- β-SiC, substitutional iron on the carbon site, q = 0, Fe displaced into an interstitial–vacancy-like geometry, n_def = 1 × 10²⁰ cm⁻³: PBEsol (partly with r²SCAN force constants) + T-matrix and Boltzmann transport (remark: the same calculation in r2SCAN missed its lab check; from a small supercell, whose images affect the defect strongly; rough, as a distortion around the defect is nearly unstable) average phonon-defect scattering rate at 2 THz due to the mass difference only 0.21 ns⁻¹, average phonon-defect scattering rate at 3 THz due to the mass difference only 1.3 ns⁻¹, average phonon-defect scattering rate at 4 THz due to the mass difference only 5.8 ns⁻¹, average phonon-defect scattering rate at 6 THz due to the mass difference only 82 ns⁻¹, average phonon-defect scattering rate at 8 THz due to the mass difference only 94 ns⁻¹, average phonon-defect scattering rate at 12 THz due to the mass difference only 48 ns⁻¹
- monoclinic Ga₂O₃, substitutional zinc on the gallium site, tetrahedrally coordinated Ga site, charge state -1, free-carrier scattering neglected, defect concentration 1 × 10²⁰ cm⁻³: r²SCAN + T-matrix and Boltzmann transport (remark: this method missed its lab check on dopants that give free carriers) average phonon-defect scattering rate at 1.5 THz due to the mass difference only 0.0017 ns⁻¹, average phonon-defect scattering rate at 2 THz due to the mass difference only 0.0065 ns⁻¹, average phonon-defect scattering rate at 3 THz due to the mass difference only 0.043 ns⁻¹, average phonon-defect scattering rate at 4 THz due to the mass difference only 0.31 ns⁻¹, average phonon-defect scattering rate at 6 THz due to the mass difference only 0.47 ns⁻¹
- GaAs, substitutional bismuth on the gallium site, neutral, defect concentration 1 × 10²⁰ cm⁻³: PBEsol (partly with r²SCAN force constants) + T-matrix and Boltzmann transport (remark: the same calculation in r2SCAN missed its lab check; from a small supercell, whose images affect the defect strongly) average phonon-defect scattering rate at 0.5 THz due to the mass difference only 0.062 ns⁻¹, average phonon-defect scattering rate at 1 THz due to the mass difference only 2.1 ns⁻¹, average phonon-defect scattering rate at 1.5 THz due to the mass difference only 72 ns⁻¹, average phonon-defect scattering rate at 2 THz due to the mass difference only 39 ns⁻¹, average phonon-defect scattering rate at 3 THz due to the mass difference only 24 ns⁻¹, average phonon-defect scattering rate at 4 THz due to the mass difference only 16 ns⁻¹
- diamond (C), substitutional rhenium atom, [defect] = 1×10²⁰ cm⁻³, q = -1, ignoring scattering from mobile carriers: PBEsol (partly with r²SCAN force constants) + T-matrix and Boltzmann transport (remark: the same calculation in r2SCAN missed its lab check on dopants that give free carriers; from a small supercell, whose images affect the defect strongly) average phonon-defect scattering rate at 4 THz due to the mass difference only 31 ns⁻¹, average phonon-defect scattering rate at 6 THz due to the mass difference only 1500 ns⁻¹, average phonon-defect scattering rate at 8 THz due to the mass difference only 210 ns⁻¹, average phonon-defect scattering rate at 12 THz due to the mass difference only 71 ns⁻¹, average phonon-defect scattering rate at 16 THz due to the mass difference only 54 ns⁻¹, average phonon-defect scattering rate at 24 THz due to the mass difference only 80 ns⁻¹